| Formula | Symmetry | System | Theory | Remark | Result |
|---|---|---|---|---|---|
| TiSn2Se6 | C2/m | sheet, 2 layers | LDA | - | E_vac − EF 5.9 eV |
| MnCoNiSe3 | P21/m | sheet, 2 layers | rVV10 | doubtful | density of electronic states g(E) within roughly 0.2 eV on either side of the Fermi level 0.647 states/eV per atom; DOS spin polarization near EF 25.87 %; largest on-site spin moment 2.774 μ_B |